First-principles data

We ran DD-PBE0 on HSE06 geometries on a complex of a Li-for-Al substitution and a Ca-for-Al substitution in wurtzite aluminum nitride [#186] (charge -2, spin 1/2, about Cs symmetry, nucleus: N with 3 Al at 1.82 to 1.83 Å and 1 Li at 1.98 Å, 3.07 Å from the atom with the most spin, mean of 2 alike) and found that its isotropic ¹⁴N hyperfine coupling a is 2.42 MHz, its axial ¹⁴N hyperfine coupling b (A∥ = a + 2b) is 1.43 MHz, its quadrupole coupling eQVzz/h of ¹⁴N is -0.60 MHz and its net spin on the atom (in its Voronoi cell) is 0.025 electrons.